DFT results

According to r²SCAN+rVV10, Ca2SiSe4 [Pnma] has an average volume of calcium atoms by Bader partitioning of 14.2 Å3, an average volume of silicon atoms by Bader partitioning of 8.4 Å3 and an average volume of selenium atoms by Bader partitioning of 39.5 Å3. At the r²SCAN level, Ti4PdZn3 [Pmma] shows an average volume of titanium atoms by Bader partitioning of 12.0 Å3, an average volume of palladium atoms by Bader partitioning of 22.2 Å3 and an average volume of zinc atoms by Bader partitioning of 17.8 Å3. According to r²SCAN, Bi2Cu2ZrO4S2 [I4/mmm] has an average volume of bismuth atoms by Bader partitioning of 17.8 Å3, an average volume of copper atoms by Bader partitioning of 11.8 Å3, an average volume of zirconium atoms by Bader partitioning of 10.2 Å3, an average volume of oxygen atoms by Bader partitioning of 12.1 Å3 and an average volume of sulfur atoms by Bader partitioning of 21.1 Å3. At the r²SCAN level, Ti5Si [P-62m] shows an average volume of titanium atoms by Bader partitioning of 14.7 Å3 and an average volume of silicon atoms by Bader partitioning of 23.2 Å3. At the r²SCAN+rVV10 level, Ca2Ge2Bi [Cmmm] shows an average volume of calcium atoms by Bader partitioning of 15.1 Å3, an average volume of germanium atoms by Bader partitioning of 27.7 Å3 and an average volume of bismuth atoms by Bader partitioning of 42.6 Å3. According to r²SCAN, Sr2IrTaO6 [Fm-3m] has an average volume of strontium atoms by Bader partitioning of 16.1 Å3, an average volume of iridium atoms by Bader partitioning of 12.5 Å3, an average volume of tantalum atoms by Bader partitioning of 8.7 Å3 and an average volume of oxygen atoms by Bader partitioning of 12.3 Å3. At the r²SCAN+rVV10 level, La7SbAs5 [Cmcm] shows an average volume of lanthanum atoms by Bader partitioning of 25.5 Å3, an average volume of antimony atoms by Bader partitioning of 48.4 Å3 and an average volume of arsenic atoms by Bader partitioning of 35.5 Å3. According to r²SCAN+rVV10, Rb3AlP2 [Ibam] has an average volume of rubidium atoms by Bader partitioning of 30.5 Å3, an average volume of aluminum atoms by Bader partitioning of 7.1 Å3 and an average volume of phosphorus atoms by Bader partitioning of 44.1 Å3. At the r²SCAN level, Ho3Ni6Si2 [Im-3m] shows an average volume of holmium atoms by Bader partitioning of 16.2 Å3, an average volume of nickel atoms by Bader partitioning of 13.4 Å3 and an average volume of silicon atoms by Bader partitioning of 16.4 Å3. At the r²SCAN level, Sr2AgGe3 [Fmmm] shows an average volume of strontium atoms by Bader partitioning of 20.2 Å3, an average volume of silver atoms by Bader partitioning of 26.7 Å3 and an average volume of germanium atoms by Bader partitioning of 28.1 Å3. At the r²SCAN level, Sr5Si2P [I4/mcm] shows an average volume of strontium atoms by Bader partitioning of 22.7 Å3, an average volume of silicon atoms by Bader partitioning of 39.6 Å3 and an average volume of phosphorus atoms by Bader partitioning of 47.6 Å3. At the r²SCAN+U level, AgCu3F6 [C2/m] shows an average volume of silver atoms by Bader partitioning of 18.1 Å3, an average volume of copper atoms by Bader partitioning of 10.7 Å3 and an average volume of fluorine atoms by Bader partitioning of 12.3 Å3.